{"compound": "gas-phase reaction CH3CH(CH3)NCHCHO → CH3C(CH3)NCHCHO + H", "method": "a collision-limit estimate on ωB97M-V//PBE0-D3(BJ) with Lindemann falloff", "remark": "not checked against measurements", "log k upper limit (base 10, k in s⁻¹) at 300 °C and 100 Pa N2": -12.0}
{"compound": "the gas-phase reaction AlH2Cp → AlHCp + H", "method": "a collision-limit estimate on PBE0-D3(BJ) with Lindemann falloff", "remark": "not checked against measurements", "log k upper limit (base 10, k in s⁻¹) at 300 °C and 100 Pa N2": -11.8}
{"compound": "gas-phase reaction Pt(CH3)2(cod) → Pt(CH3)(cod) + CH3", "system": "cod: 1,5-cyclooctadiene", "method": "a collision-limit estimate on ωB97M(2)//PBE0-D3(BJ) with Lindemann falloff", "remark": "not checked against measurements", "log k upper limit (base 10, k in s⁻¹) at 300 °C and 100 Pa N2": -8.9}
{"compound": "gas-phase reaction Ir(CH2CHCHCH2)Cp → Ir(CH2CHCHCH)Cp + H", "method": "a collision-limit estimate on ωB97M(2)//PBE0-D3(BJ) with Lindemann falloff", "remark": "not checked against measurements", "log k upper limit (base 10, k in s⁻¹) at 300 °C and 100 Pa N2": -20.4}
{"compound": "gas-phase reaction ZrCp2Cl2 → ZrCp2Cl + Cl", "method": "a collision-limit estimate on PBE0-D3(BJ) with Lindemann falloff", "remark": "not checked against measurements", "log k upper limit (base 10, k in s⁻¹) at 300 °C and 100 Pa N2": -21.0}
{"compound": "gas-phase reaction SiBrCl3 → SiBrCl2 + Cl", "method": "a collision-limit estimate on ωB97M(2)//PBE0-D3(BJ) with Lindemann falloff", "remark": "not checked against measurements", "log k upper limit (base 10, k in s⁻¹) at 300 °C and 100 Pa N2": -24.3}
{"compound": "the gas-phase reaction Al(N(CH3)2)2(hfac) → Al(N(CH3)2)2 + hfac", "system": "hfac: hexafluoroacetylacetonate", "method": "a collision-limit estimate on ωB97M-V//PBE0-D3(BJ) with Lindemann falloff", "remark": "not checked against measurements", "log k upper limit (base 10, k in s⁻¹) at 300 °C and 100 Pa N2": -31.1}
{"compound": "gas-phase reaction SiBr(CH3)3 → Si(CH3)3 + Br", "method": "a collision-limit estimate on ωB97M(2)//PBE0-D3(BJ) with Lindemann falloff", "remark": "not checked against measurements", "log k upper limit (base 10, k in s⁻¹) at 300 °C and 100 Pa N2": -21.8}
{"compound": "gas-phase reaction Si3H8 → Si2H6 + SiH2", "method": "transition-state theory on PBE0-D3(BJ)//ωB97M-V with Lindemann falloff", "remark": "the same calculation in ωB97M-V missed its lab check on main-group rates; the saddle lies below the separated products", "log k upper limit (base 10, k in s⁻¹) at 300 °C and 100 Pa N2": -5.7}
{"compound": "gas-phase reaction Al(N(CH3)2)2(dmap) → Al(CH3NCH2CH(CH3)O)(N(CH3)2)2 + CH3", "system": "dmap: 1-dimethylamino-2-propoxide", "method": "a collision-limit estimate on ωB97M-V//PBE0-D3(BJ) with Lindemann falloff", "remark": "not checked against measurements", "log k upper limit (base 10, k in s⁻¹) at 300 °C and 100 Pa N2": -10.3}
{"compound": "gas-phase reaction cyclo[C(CH2CH3)CH2CH2CH2CH] → cyclo[C(CH2CH3)CH2CH2CHCH] + H", "method": "a collision-limit estimate on ωB97M-V//PBE0-D3(BJ) with Lindemann falloff", "remark": "not checked against measurements", "log k upper limit (base 10, k in s⁻¹) at 300 °C and 100 Pa N2": -15.2}
{"compound": "gas-phase reaction CH3N(CH3)CHO → CH3N(CH3)CO + H", "method": "a collision-limit estimate on ωB97M(2)//PBE0-D3(BJ) with Lindemann falloff", "remark": "not checked against measurements", "log k upper limit (base 10, k in s⁻¹) at 300 °C and 100 Pa N2": -18.9}
{"compound": "the gas-phase reaction C2H4 → CH2CH + H", "method": "a collision-limit estimate on CCSD(T)//PBE0-D3(BJ) with Lindemann falloff", "remark": "not checked against measurements", "log k upper limit (base 10, k in s⁻¹) at 300 °C and 100 Pa N2": -26.7}
{"compound": "the gas-phase reaction Al(EtCp)Cl2 → Al(CH3)Cl2 + cyclo[C(CH2)CHCHCHCH]", "method": "transition-state theory on CCSD(T)//PBE0-D3(BJ) with Lindemann falloff", "remark": "the same calculation in ωB97M-V missed its lab check on main-group rates; a bond opens before this saddle, over an unknown barrier", "log k upper limit (base 10, k in s⁻¹) at 300 °C and 100 Pa N2": -6.2}
{"compound": "gas-phase reaction Hf(CH3O)(MeCp)2(CH3) → Hf(CH3O)(MeCp)(CH3) + MeCp", "method": "a collision-limit estimate on ωB97M(2)//PBE0-D3(BJ) with Lindemann falloff", "remark": "not checked against measurements", "log k upper limit (base 10, k in s⁻¹) at 300 °C and 100 Pa N2": -15.5}
{"compound": "the gas-phase reaction Rh2Cl2(PF3)4 → Rh2Cl2(PF3)3 + PF3", "method": "a collision-limit estimate on ωB97M(2)//PBE0-D3(BJ) with Lindemann falloff", "remark": "not checked against measurements", "log k upper limit (base 10, k in s⁻¹) at 300 °C and 100 Pa N2": -0.5}
{"compound": "gas-phase reaction Ni(EtCp)2 → Ni(cyclo[C(CH2)CHCHCHCH])(EtCp) + CH3", "method": "a collision-limit estimate on ωB97M-V//PBE0-D3(BJ) with Lindemann falloff", "remark": "not checked against measurements", "log k upper limit (base 10, k in s⁻¹) at 300 °C and 100 Pa N2": -9.3}
{"compound": "gas-phase reaction Al(CH2CHCH2)(N(CH3)2)2 → Al(N(CH3)2)2 + CH2CHCH2", "method": "a collision-limit estimate on PBE0-D3(BJ) with Lindemann falloff", "remark": "not checked against measurements", "log k upper limit (base 10, k in s⁻¹) at 300 °C and 100 Pa N2": -5.4}
{"compound": "gas-phase reaction cyclo[C(CH(CH3)2)CH2CH2C(CH3)CHCH] → cyclo[C(CH(CH3)2)CHCH2C(CH3)CHCH] + H", "method": "a collision-limit estimate on PBE0-D3(BJ) with Lindemann falloff", "remark": "not checked against measurements", "log k upper limit (base 10, k in s⁻¹) at 300 °C and 100 Pa N2": -10.3}
{"compound": "gas-phase reaction TiCl3 → TiCl2 + Cl", "method": "a collision-limit estimate on CCSD(T)//PBE0-D3(BJ) with Lindemann falloff", "remark": "not checked against measurements", "log k upper limit (base 10, k in s⁻¹) at 300 °C and 100 Pa N2": -25.8}
{"compound": "gas-phase reaction Rh(cod)Cp → RhCp + cod", "system": "cod: 1,5-cyclooctadiene", "method": "a collision-limit estimate on r²SCAN-D4//PBE0-D3(BJ) with Lindemann falloff", "remark": "not checked against measurements; the products need a change of spin", "log k upper limit (base 10, k in s⁻¹) at 300 °C and 100 Pa N2": -14.4}
{"compound": "gas-phase reaction cyclo[CH2CH2CH2CH2CH2CH2CH2CH2] → cyclo[CH2CH2CH2CH2CH2CH2CH2CH] + H", "method": "a collision-limit estimate on r²SCAN-D4//PBE0-D3(BJ) with Lindemann falloff", "remark": "not checked against measurements", "log k upper limit (base 10, k in s⁻¹) at 300 °C and 100 Pa N2": -15.9}
{"compound": "the gas-phase reaction WH2Cp2 → WH2Cp + Cp", "method": "a collision-limit estimate on ωB97M-V//PBE0-D3(BJ) with Lindemann falloff", "remark": "not checked against measurements; unsure, as CCSD(T) disagrees; a ground state's spin is unsure; the products need a change of spin", "log k upper limit (base 10, k in s⁻¹) at 300 °C and 100 Pa N2": -24.7}
{"compound": "gas-phase reaction MoOF3 → MoF3 + O", "method": "a collision-limit estimate on CCSD(T)//PBE0-D3(BJ) with Lindemann falloff", "remark": "not checked against measurements", "log k upper limit (base 10, k in s⁻¹) at 300 °C and 100 Pa N2": -36.2}